Calculations on Ta(NtBu)(NEt2)3 adsorbed on Si(100)-(2×1), with one NH2 and one H on each dimer, and every NH2 on the same side of the row (molecular adsorption, coverage 0.42 nm⁻²) with r²SCAN+rVV10 yield a shortest nonbonded distance from adsorbate Ta to surface H of 3.38 Å and a largest change in Ta-N bond length on adsorption of 0.014 Å.